MS1 run on UFe2P2 [No. 129], +0.5% biaxial strain parallel to (001) finished: DOS within ~0.2 eV of E_F = 0.846 states/eV per atom, spin polarization P close to the Fermi level = 42.63 %, maximum local spin moment = 0.294 μB
PET-MAD-S 1.6 (machine-learned potential) run on Rb3K2CuAsP [No. 166], 0% unlike-species pairs, R-3m ordering finished: E_f = -0.42 eV per atom
EAM (force field) run on Zr5Ni2Au [No. 115] (remark: without LO-TO splitting) finished: highest Γ-point phonon frequency = 324 cm^-1
PET-OMat-S (machine-learned potential) run on WCoNi2 [No. 139] finished: bulk modulus B = 243 GPa